Calculated properties

Crystal	Space group	Case	Method	Quadrupole coupling eQVzz/h of ⁶⁹Ga [MHz]	Net spin on the atom (in its Voronoi cell) [electrons]
β-Ga2O3	C2/m	substitutional N impurity at the O site (N_O), charge 0, spin 1/2, on the O site with 3 Ga at a mean 1.87 Å, about Cs symmetry, nucleus: Ga with 3 O at 1.84 to 1.87 Å and 1 N at 1.88 Å, 1.88 Å from the atom with the most spin, mean of 2 alike	PBEsol on HSE06 geometries	16.0	0.001
InGaZnO4	P2/m	substitutional vanadium impurity at the Ga site, Ga and Zn ordered in rows, charge +1, spin 1/2, about Cs symmetry, nucleus: Ga with 4 O at 1.85 to 1.87 Å, 3.23 Å from the atom with the most spin	r²SCAN on HSE06 geometries	6.64	0.000
wurtzite GaN	P63mc	B on Ga's site next to a vacancy of Ga, charge 0, spin 3/2, about C1 symmetry, nucleus: Ga with 4 N at 1.92 to 1.99 Å, 3.62 Å from the atom with the most spin	r²SCAN on HSE06 geometries	15.4	-0.007